Calculated properties

We ran r2SCAN ΔSCF on r2SCAN+rVV10 geometries on bare cubic TaN(100), distorted (remark: its lab check passed, but had no case like this; the thin slab distorts; the surface is metastable, as it has a lower form; its calibration, in a metal, may not carry over) and found that its bulk Ta 4f7/2 binding energy (interior line, referenced to the Fermi level, calibrated to one measured line) is 24.02 eV. When a Ta atom (bonded to 5 F, and to O of the surface) of intact adsorbed TaF5 on hydroxylated α-Al2O3(0001) (15.3 bridging OH/nm²) (coverage 0.73 per nm²) is calculated with HSE06 ΔSCF on r2SCAN+rVV10 geometries (remark: its lab check passed, but had no case like this; its calibration, in a metal, may not carry over; a bond of the surface opens; less sure, as electrons probably drifted into a level that the hole pulls down; less sure for a transition metal in a compound), the Ta 4f7/2 BE (vs. E_vac of the adsorbate-free surface, one-point calibration to experiment) is 32.97 eV. When a surface Ta atom (bonded to 10 Ta, and to Al of the adsorbate; level with the adsorbate-free surface's top heavy atom; one of 2 alike) beside reacted AlCl3 (split into Al (on Ta) and 3 × Cl (on Ta)) on bare Ta(110) (coverage 0.81 per nm²) is calculated with r2SCAN ΔSCF on r2SCAN+rVV10 geometries (remark: its lab check passed, but had no case like this; other products may be lower), the E_B(Ta 4f7/2) (E_F = 0, calibrated to one experimental line) is 21.68 eV, the tantalum 4f7/2 core-electron binding energy shift (ΔCEBE) from the same level in the substrate is 0.11 eV, the initial-state contribution to the substrate-referenced tantalum 4f7/2 binding-energy shift is 0.17 eV and the final-state (screening) contribution to the Ta 4f7/2 binding energy shift from the substrate line is -0.06 eV. We ran PBEsol ΔSCF on r2SCAN+rVV10 geometries on a Ta atom (bonded to 5 Cl, and to 3 Ir of the surface) of intact adsorbed TaCl5 on uncovered (111) face of iridium (coverage 0.98 per nm²) (remark: its lab check passed, but had no case like this; its calibration, in a metal, may not carry over; less sure for a transition metal in a compound) and found that its E_B(Ta 4f7/2) (E_F = 0, calibrated to one experimental line) is 24.12 eV. We ran PBEsol ΔSCF on r2SCAN+rVV10 geometries on a Ta atom (in Cl2Ta; bonded to 2 Cl, and to 3 O of the surface) of the adsorbed product of the step O-H* + (O)2TaCl3* → (O)3TaCl2* + HCl (earlier: TaCl5 binds at O-H and loses Cl as HCl, then the grafted group loses Cl as HCl to another O-H) on SiO2 (amorphous, 4.1 surface OH per nm²) (coverage 0.69 per nm²) (remark: its lab check passed, but had no case like this; one small patch, and a learned potential made the glass; the surface is metastable, as it has a lower form; its calibration, in a metal, may not carry over; the product may have lower forms; less sure for a transition metal in a compound) and found that its Ta 4f7/2 BE (vs. E_vac of the adsorbate-free surface, one-point calibration to experiment) is 32.63 eV. We ran HSE06 ΔSCF on r2SCAN+rVV10 geometries on a Ta atom (in Cl4Ta; bonded to 4 Cl, and to 2 O of the surface) of the adsorbed product of the step O-H* + TaCl5 → O-TaCl4* + HCl on hydroxylated monoclinic HfO2(001) surface (7.6 bridging OH/nm²) (coverage 0.95 per nm²) (remark: its lab check passed, but had no case like this; its calibration, in a metal, may not carry over; the product may have lower forms; less sure for a transition metal in a compound) and found that its Ta 4f7/2 BE (vs. E_vac of the adsorbate-free surface, one-point calibration to experiment) is 31.71 eV. When a Ta atom (in Cl4Ta; bonded to 4 Cl, and to 4 Mo of the surface) of the adsorbed product of the step TaCl5 → TaCl4* + Cl* on uncovered (110) face of molybdenum (coverage 0.89 per nm²) is calculated with PBEsol ΔSCF on r2SCAN+rVV10 geometries (remark: its lab check passed, but had no case like this; its calibration, in a metal, may not carry over; the product may have lower forms; less sure for a transition metal in a compound), the E_B(Ta 4f7/2) (E_F = 0, calibrated to one experimental line) is 23.12 eV. We ran HSE06 ΔSCF on r2SCAN+rVV10 geometries on a Ta atom (in Cl4H5HfN3Ta; bonded to 2 N and 4 Cl) of the adsorbed product of the step Hf-N-H* + TaCl5 → Hf-N-TaCl4* + HCl (earlier: HfCl4 binds at N-H and loses Cl as HCl, then NH3 replaces the grafted group's Cl with NH2, releasing HCl (three times)) on β-Si3N4 (0001) facet functionalized with NH2 at 6.0/nm² and NH at 6.0/nm² (coverage 0.67 per nm²) (remark: its lab check passed, but had no case like this; its calibration, in a metal, may not carry over; the product may have lower forms; less sure for a transition metal in a compound) and found that its Ta 4f7/2 BE (vs. E_vac of the adsorbate-free surface, one-point calibration to experiment) is 29.42 eV. When a Ta atom (in Cl4Ta; bonded to 4 Cl, and to 2 O of the surface) of reacted TaCl5 (split into Cl4Ta (on In and O) and Cl (on Ga)) on InGaZnO4 (amorphous, 6.9 surface OH per nm²) (coverage 0.86 per nm²) is calculated with HSE06 ΔSCF on r2SCAN+rVV10 geometries (remark: its lab check passed, but had no case like this; one small patch, and a learned potential made the glass; the surface is metastable, as it has a lower form; its calibration, in a metal, may not carry over; other products may be lower; less sure for a transition metal in a compound), the Ta 4f7/2 BE (vs. E_vac of the adsorbate-free surface, one-point calibration to experiment) is 31.45 eV. When a Ta atom (in Cl4Ta; bonded to 4 Cl, and to 2 Ru of the surface) of the adsorbed product of the step TaCl5 → TaCl4* + Cl* on bare Ru(0001) (coverage 0.99 per nm²) is calculated with r2SCAN ΔSCF on r2SCAN+rVV10 geometries (remark: its lab check passed, but had no case like this; its calibration, in a metal, may not carry over; the product may have lower forms; less sure for a transition metal in a compound), the E_B(Ta 4f7/2) (E_F = 0, calibrated to one experimental line) is 24.17 eV.